DFT results

1. LaHfSbO6 in #149, +1% biaxial strain parallel to (11-20): r2SCAN (11-20) out-of-plane strain -0.898 %
2. LaSc3As4Te4 in #6: PBEsol (remark: doubtful: the gap is so narrow that the bands may be crossed or inverted) calculated min. direct gap 0.164 eV
3. CrMoB8 in #31, at 8 GPa: HSE06 calculated E_g 0.0 eV
4. CClAs in I4mm, at 1.5 GPa: rVV10 volume 27 Å^3/atom
5. mercury(II) sulfide in #119: PET-OMat-S (machine-learned potential) G_H 17.40 GPa, aggregate Young's modulus Y (VRH) 46.46 GPa, c11 76.28 GPa, c12 23.64 GPa, c13 40.80 GPa, c33 59.47 GPa
6. VSe5 in Cmcm, no spin: rev-vdW-DF2 (remark: doubtful) mean density of states in a window of roughly ±0.4 eV centred on E_F 0.512 states/eV per atom
7. C7H10Se5 in #1: GW (G0W0 from r²SCAN) calculated E_g 3.3 eV
8. VNbCN in C2/m, at 3 GPa: r2SCAN mean density of states in a window of roughly ±0.2 eV centred on E_F 0.356 states/eV per atom